DFT results

[PBEsol] NbMo (Pm-3m, no. 221), (1 1 0) surface plane, thickness t = 9.1 Å: density of states within about 0.2 eV of the Fermi level = 0.886 states/eV per atom
[r2SCAN] B2 AlNi (Pm-3m), (110) surface, 4.1 Å film: density of states within about 0.2 eV of the Fermi level = 0.689 states/eV per atom
[PBEsol] TiTa2W3 (P2/m): density of states within about 0.2 eV of the Fermi level = 1.001 states/eV per atom
[LDA] FeB-type LaSi, (0 0 1) surface plane, thickness t = 11.9 Å: density of states within about 0.2 eV of the Fermi level = 0.929 states/eV per atom
[PBE] MoCu2Al (P4/mmm, no. 123), (1 1 0) surface plane, thickness t = 7.9 Å: density of states within about 0.2 eV of the Fermi level = 0.479 states/eV per atom
[PBEsol] PtCrSb2 (P-3m1, no. 164): density of states within about 0.2 eV of the Fermi level = 0.612 states/eV per atom, mean Fermi velocity = 5.147 10⁵ m/s, spin polarisation near the Fermi level = -6.02 %, shear modulus (Hill average) = 38.56 GPa, Young's modulus (Hill average) = 102.7 GPa, elastic constant C11 = 138.3 GPa
[LDA] NiAs-type CrSb, (10-10) surface plane, thickness t = 13.9 Å: density of states within about 0.2 eV of the Fermi level = 0.539 states/eV per atom, largest spin moment on one atom = 3.294 μB
[PBEsol] CSi3 (P3m1), (11-20) surface, 10.1 Å film: density of states within about 0.2 eV of the Fermi level = 0.170 states/eV per atom
[PBE] SrFe2As2 (I4/mmm, no. 139), (1 0 1) surface plane, thickness t = 7.5 Å (remark: doubtful): density of states within about 0.2 eV of the Fermi level = 0.901 states/eV per atom
[r2SCAN] Cr (Im-3m), (001) surface, 7.0 Å film (remark: doubtful): density of states within about 0.2 eV of the Fermi level = 0.470 states/eV per atom, spin polarisation near the Fermi level = 44.00 %, largest spin moment on one atom = 3.059 μB
[revPBE] PtAl (P4/mmm, no. 123), (1 1 0) surface plane, thickness t = 18.1 Å: density of states within about 0.2 eV of the Fermi level = 0.333 states/eV per atom
[LDA] HfZrNbN3 (P3m1): density of states within about 0.2 eV of the Fermi level = 0.339 states/eV per atom
[PBE] Ta2NbRu3 (P4/mmm), (110) surface, 8.6 Å film: density of states within about 0.2 eV of the Fermi level = 0.624 states/eV per atom
[r2SCAN] CoCuAl (F-43m), (110) surface, 7.7 Å film: density of states within about 0.2 eV of the Fermi level = 0.467 states/eV per atom, spin polarisation near the Fermi level = -41.97 %, largest spin moment on one atom = 1.966 μB
[PBEsol] ZrTa2 (I4/mmm), (100) surface, 5.0 Å film: density of states within about 0.2 eV of the Fermi level = 1.064 states/eV per atom
[PBEsol] FeMn (P4/mmm), (101) surface, 4.0 Å film (remark: doubtful): density of states within about 0.2 eV of the Fermi level = 1.183 states/eV per atom
[r2SCAN+D3(BJ)-ATM] Al2Cu (Cmcm): density of states within about 0.2 eV of the Fermi level = 0.341 states/eV per atom
[PBE] AgPdMn2As2 (P-4m2, no. 115), (0 0 1) surface plane, thickness t = 19.5 Å (remark: not the ground state): density of states within about 0.2 eV of the Fermi level = 0.423 states/eV per atom, spin polarisation near the Fermi level = -3.38 %, largest spin moment on one atom = 4.447 μB
[r2SCAN] CaPd2As2, (100) film, about 9 Å thick (on the ordered crystal's own axes), with Si for the outermost As (remark: doubtful): density of states within about 0.2 eV of the Fermi level = 0.569 states/eV per atom
[r2SCAN] TiNbB2 (Amm2), (010) surface, 4.9 Å film: density of states within about 0.2 eV of the Fermi level = 0.916 states/eV per atom
[optB86b-vdW] HfTaSe4 (P2/m, no. 10), sheet, 2 monolayers (remark: doubtful): density of states within about 0.2 eV of the Fermi level = 0.392 states/eV per atom
[PBE] Co2Pd (P-3m1, no. 164), (11-20) surface plane, thickness t = 3.9 Å: density of states within about 0.2 eV of the Fermi level = 1.208 states/eV per atom, spin polarisation near the Fermi level = -69.86 %, largest spin moment on one atom = 1.974 μB
[PBEsol] TiW7 (Cmmm, no. 65), (0 1 0) surface plane, thickness t = 11.2 Å: density of states within about 0.2 eV of the Fermi level = 0.786 states/eV per atom
[LDA] HfWC (P3m1): density of states within about 0.2 eV of the Fermi level = 0.415 states/eV per atom, mean Fermi velocity = 2.237 10⁵ m/s
[PBE] CrMoCN (P3m1, no. 156), (11-20) surface plane, thickness t = 8.4 Å (remark: doubtful): density of states within about 0.2 eV of the Fermi level = 0.536 states/eV per atom
[PBEsol] Ta2CAl (R-3m, no. 166), (11-20) surface plane, thickness t = 9.2 Å: density of states within about 0.2 eV of the Fermi level = 0.556 states/eV per atom
[optB88-vdW] Cu2Al3, (010) film, t_film ≈ 9 Å, surface ∥ parent {331}_cubic, outermost Al → In: density of states within about 0.2 eV of the Fermi level = 0.371 states/eV per atom
[PBE] WMoN2 (P-6m2, no. 187), (11-20) surface plane, thickness t = 5.7 Å: density of states within about 0.2 eV of the Fermi level = 0.386 states/eV per atom
[PBEsol] NbW (Cmmm, no. 65), (1 0 0) surface plane, thickness t = 9.6 Å: density of states within about 0.2 eV of the Fermi level = 1.247 states/eV per atom
[PBE] CrB-type CaSi, (0 0 1) surface plane, thickness t = 7.8 Å: density of states within about 0.2 eV of the Fermi level = 0.502 states/eV per atom
[r2SCAN] LaAl2Ge2 (P-3m1, no. 164): density of states within about 0.2 eV of the Fermi level = 0.340 states/eV per atom
[r2SCAN] ThCu2Ge2 (I4/mmm, no. 139), (1 0 0) surface plane, thickness t = 6.2 Å (remark: doubtful): density of states within about 0.2 eV of the Fermi level = 0.597 states/eV per atom